Simulation summary

According to ωB97M-V/SMD//B3LYP-D4, the second intermediate in the aqueous cleavage of the B-N bond of B(OH)2-NHBH2 (a cluster model of boron nitride) by water (3 further explicit waters, in pure water, associative path; at this point: adduct) has a Wiberg bond index of the B–N bond to the leaving group of 0.46, an IAO partial charge of the central B of 0.90 e and a leaving-nitrogen IAO charge of -0.76 e.
According to ωB97M-V/SMD//B3LYP-D4, the fifth transition state in the aqueous cleavage of the B-N bond of B(NH2)(OH)-NHB(NH2)2 (a cluster model of boron nitride) by water (3 further explicit waters, in pure water, associative path; at this point: B-N breaks) has a Wiberg bond index of the B–N bond to the leaving group of 0.26, an IAO partial charge of the central B of 0.86 e and a leaving-nitrogen IAO charge of -0.78 e.
According to ωB97M-V/SMD//B3LYP-D4, the first transition state in the aqueous cleavage of the B-N bond of B(NH2)2-NHB(NH2)2 (a cluster model of boron nitride) by HF with H3O⁺ (3 further explicit waters, etchant at 1 mol/L, its parts already together, associative path; at this point: B-F forms) has a Wiberg bond index of the B–N bond to the leaving group of 0.96, an IAO partial charge of the central B of 0.78 e, a leaving-nitrogen IAO charge of -0.82 e and a Wiberg bond index (WBI) for the incipient B–F bond of 0.25.